Computed values

α-cristobalite SiO2(101) with 4.9 single silanols per nm², reaction O-Mg(C5H5)* + H2O + H2O → O-Mg(OH)* + CpH + H2O (co-reactant's ligand exchange; following O-H* + MgCp2 → O-Mg(C5H5)* + CpH; the grafted Mg is bonded to one O and one OH of the surface), 1.63 nm² cell; transition-state theory on HSE06-D3(BJ)//r2SCAN+rVV10 (remark: r2SCAN+rVV10 missed its lab check on barriers; the products lie above the transition state); log10[k(100 °C)/s⁻¹], starting from the adsorbed state: -2.8; log10[k(200 °C)/s⁻¹], starting from the adsorbed state: 0.4; log10[k(300 °C)/s⁻¹], starting from the adsorbed state: 2.5; log10[k(400 °C)/s⁻¹], starting from the adsorbed state: 3.9
Si(110) surface with each topmost Si atom bonded to one H atom, etch step (*Si)(*SiH)SiF2 + HF(g) + H2O(g) → (*SiH)SiF3 + *SiH + H2O(g) (HF breaking the Si-Si back bond, with H2O as the proton's relay; once the site has reacted with 1 HF), periodic slab with a lateral area of 1.25 nm²; transition-state theory on r2SCAN+rVV10 (remark: this method missed its lab check on barriers); log base 10 of the per-second reaction rate constant of the adsorbed species at 25 °C: -2.3; log base 10 of the per-second reaction rate constant of the adsorbed species at 250 °C: 3.0; log base 10 of the per-second reaction rate constant of the adsorbed species at 600 °C: 5.8